DFT results

At the DFT-HSE06 level, Se-site N in free-standing 1T-HfSe₂ single layer (remark: a shallow level, mostly set by the cell's size; depends on the cell's size; such values missed their lab check) shows an acceptor ionization energy (0/−) of 0.19 eV, a (0/−) level's depth below the conduction band minimum of 1.17 eV and an absolute (0/-1) transition level (vacuum level = 0) of -5.95 eV.
At the ωB97X-D3(BJ) level, the gas-phase protolysis RhCl(CO)2 + (CH3)3CNH2 → Rh((CH3)3CNH)(CO)2 + HCl shows a reaction entropy change ΔS at 298 K and a pressure of 1 bar of -30.4 J/(mol K) and a ΔZPVE from reactants to products of -12.5 kJ mol⁻¹.
According to DFT-HSE06, an N vacancy in a TiN(001)/monoclinic HfO₂(010)/TiN(001) stack (located in the electrode at a distance of 4.2 Å from interface #1, CN = 6 (Ti), areal concentration 9.4×10¹³ cm⁻²) (remark: one site in one model; only its sign was checked against measurements) has a shift in electron barrier height (positive if the EWF increases) of 0.01 eV.
According to LAK on r2SCAN geometries, a Zn atom (with a share of the trapped electrons; neighbours O at 1.93, 1.94 and 2.03 Å; nearest metal In at 2.64 Å; 1.99 Å from the defect) at an O vacancy holding one H (charge -1; as H on metal; the missing O was bonded to 1 In, 1 Ga and 1 Zn; nearest metals In at 2.0 Å, Zn at 2.0 Å, Ga at 2.0 Å, Ga at 3.0 Å and Zn at 3.7 Å) in reduced-density amorphous InGaZnO₄ (ρ = 4.75 g cm⁻³) (remark: such values missed their lab check; a learned potential made the glass; it may ionize in a larger cell; metals trap two of the electrons, and in HSE06 such forms are almost never as stable as charge +1) has a C_Q (e²qQ/h) of ⁶⁷Zn of -12.2 MHz and a η (EFG) of 0.30.
At the DFT-HSE06 level, a phosphorus substitutional on silicon neighboring a fluorine interstitial defect in quartz (silica) (P3₂21) (charge +1, spin 1/2, about C1 symmetry, nucleus: O with 2 Si at 1.68 to 1.88 Å, with the most spin) (remark: HSE06, which gave the structure, may spread the hole too far) shows an isotropic hyperfine parameter a for ¹⁷O of -55.8 MHz, a ¹⁷O dipolar hyperfine coupling T (A∥ = a_iso + 2T) of -116 MHz, an e²qQ/h for ¹⁷O of -11.5 MHz, a quadrupole asymmetry parameter of 0.74, an integrated spin magnetization in the atom's Voronoi volume of 0.740 electrons and a local s-channel spin population (PAW-sphere projection) of 0.012 electrons.
At the DFT-r2SCAN level, interstitial F at the C54-TiSi₂(001)/Ti-terminated TiN(111) coincidence interface (1.38 nm² per solute atom, 7:19 coincidence of surface unit cells, 4.2° in-plane rotation, strain in TiN of -3.1% and -3.6%, a-axis shortest and c-axis longest) (remark: not checked against measurements; an idealized interface, with no sites tried inside the TiN; may not be fully relaxed; the host has moments that may be an artifact; the interface was relaxed in a higher electronic state) shows an interstitial segregation energy from bulk TiSi₂ at the lowest-energy segregation site (negative if exothermic) of -2.93 eV.
According to rev-vdW-DF2, CO2 adsorbed on bare Ru(0001) (coverage 0.99 per nm², intact) has a shortest bond length between an C atom of the adsorbate and an Ru atom of the surface of 2.09 Å.
At the ωB97M-V/C-PCM//B3LYP-D4 level, the reaction in water of the HF₂⁻ anion with the silicon nitride model compound Si(NH₂)₃-NHSi(NH₂)₃ to break the Si–N bond (associative pathway, 3 additional explicit waters, etchant concentration 1 mol/L) (remark: this method missed its lab check; probably overstates the barrier, as another protonated group would leave first; ωB97M-V's Si-N barriers are far below those from measured etch rates) shows a free energy of activation ΔG_act (25 °C, max. rise from reactants or any prior minimum) of 53.2 kJ mol⁻¹ and a decadic logarithm of the Eyring–Polanyi rate per bond in s⁻¹ at 25 °C with etchant at 1 mol dm⁻³ of 3.5.
According to r2SCAN+rVV10//rev-vdW-DF2, cleavage of fluorine from surface-bound SiHF, with SiH and F both staying adsorbed, on NiSi₂(111) terminated by silicon (remark: not checked against measurements) has a reaction energy E_rxn, non-interacting separate adsorbates of -0.34 eV.
At the HSE06-D3(BJ)//r2SCAN+rVV10 level, the etch step (*Ge)(*GeH)(*Si)SiH + HF(g) + HF(g) → (*Ge)(*GeH)(*Si)SiF + HF(g) + H2(g) (HF replacing H, with a second HF as the proton's relay) on Si₀.₅Ge₀.₅(100)-(2×1) with one H per dimer atom (starting geometry around one Si atom: bonds of 1.49 Å (Si-H), 2.36 Å (Si-Si), 2.40 and 2.45 Å (Si-Ge), in a cell of 1.22 nm²) (remark: not checked against measurements; one random arrangement of the alloy) shows a total binding energy of the two co-adsorbed molecules before reaction (negative if bound) of -0.48 eV, a reaction energy ΔE = E(separated products) − E(separated reactants) of -0.86 eV, a reaction energy from the separated reactants to the adsorbed products, before desorption of -1.25 eV and an energy to desorb both gaseous products of 0.39 eV.
According to DFT-r2SCAN, an O atom (bonded to 2 Ga and 1 Zn at 1.83 to 2.21 Å) in amorphous In-Ga-Zn oxide (In:Ga:Zn = 1:3:2) (defect-free, quenched sample 2) (remark: such values missed their lab check; a learned potential made the glass) has a ¹⁷O quadrupolar coupling constant C_Q of 4.45 MHz and a η (EFG) of 0.70.
At the DFT (LDA) level, anatase TiO2 with 1 Zr for Ti in 8 formula units ((101) film at +2% biaxial strain, space group P1, the ideal anatase cell's axes, single domain at 0 K and fixed strain) (remark: the same calculation in r2SCAN+rVV10 missed its lab check; the cell is polar, so this may be a frozen ferroelectric's response) shows a lowest eigenvalue of ε(0) of 26.6, a principal static dielectric constant ε2 (ε1 ≤ ε2 ≤ ε3) of 52.4 and a maximum static dielectric eigenvalue ε_max of 129.
According to LDA on r2SCAN+rVV10 geometries, a wurtzite Zn₀.₆₇Mg₀.₃₃O(0001) film sandwiched between two Ir(111) electrodes under short-circuit boundary conditions (8 cation layers, ordered zigzag chains of the minority cation, mismatch taken up by straining the fcc Ir, abrupt interfaces, no domain walls) (remark: the same calculation in HSE06 missed its lab check; a band edge is near the Fermi level in r2SCAN+rVV10, so carriers may spill into the film) has an electron SBH at the interface on the tail side of the polarization vector of -0.22 eV, an EC − EF at the interface that the polarisation points towards of 0.63 eV, a hole SBH at the interface on the tail side of the polarization vector of 1.87 eV and a hole Schottky barrier height with polarization pointing toward the interface of 1.02 eV.
At the ωB97M-V//ωB97X-D3(BJ) level, gaseous W(C6H6) (name: (benzene)tungsten) (remark: a ground state's spin is unsure) shows a ΔE for cation relaxation from the neutral equilibrium structure of -0.02 eV and an energy of the optimised anion relative to the vertically formed anion of 0.00 eV.
At the DFT-r2SCAN level, a sulfur substitutional on aluminum in cubic Al₃Sc (scandium trialuminide) (Pm3̄m) shows a defect relaxation volume (216-site supercell) of 2.0 Å3, a separation between the defect atom and its nearest Al neighbour of 2.65 Å, a S defect-atom offset from the site center, Δr of 0.52 Å and a Bader net charge of the sulfur atom forming the defect of -1.68 e.
According to DFT-r2SCAN, wurtzite AlN with Sc on 50% of the cation sites ((0001) film at +2% biaxial strain, one quasi-random Al24Sc24N48 cell) (remark: not checked against measurements) has a longitudinal bulk acoustic wave velocity along the c axis, open circuit of 7.86 km s⁻¹.